Q: What does DFT (PBEsol) give for orthorhombic YNaSTe (Cmmm) (remark: doubtful)?
A: The static dielectric constant is 20.